Calculated properties

Within r2SCAN+rVV10, PbSnTe2 [R-3m] is found to have a percentage change in lattice constant a for a volume change of 1% of 0.34 and a percent expansion of the c axis for 1% volume expansion of 0.32. rhombohedral ferric fluoride [R-3c] was studied in r2SCAN+U, where its percentage change in lattice constant a for a volume change of 1% equals 0.52 and its percent expansion of the c axis for 1% volume expansion equals -0.05.